Simulation summary

r2SCAN meta-GGA predicts that GaRuY3 (space group #69) has a bulk modulus B0 of 67 GPa.

r2SCAN meta-GGA gives B6Ni3Tb2 (space group #65) a bulk modulus B0 of 197 GPa.

r2SCAN meta-GGA gives AlAu4Sc2Zn (space group #166) a bulk modulus B0 of 124 GPa.

r²SCAN+rVV10 gives Ca4Sb2N (space group I4/mmm) a bulk modulus B0 of 52 GPa.

r2SCAN meta-GGA predicts that Al2GaNi2 (space group #164) has a bulk modulus B0 of 147 GPa.

r²SCAN+rVV10 predicts that C20H34N6NiO4 (space group P-1) has a bulk modulus B0 of 16 GPa.

r2SCAN meta-GGA gives Ni5SbZr (space group #123) a bulk modulus B0 of 156 GPa.

r2SCAN meta-GGA gives Cu3Au-type Ir3Nb a bulk modulus B0 of 339 GPa.

r2SCAN meta-GGA predicts that CoIr5 (space group #189) has a bulk modulus B0 of 339 GPa.

r2SCAN meta-GGA predicts that InN7P4 (space group #31) has a bulk modulus B0 of 118 GPa.

r2SCAN meta-GGA predicts that gallium tantalate (space group #33) has a bulk modulus B0 of 215 GPa.

r²SCAN+U gives Cu3Fe4O24V6 (space group #1) a bulk modulus B0 of 101 GPa.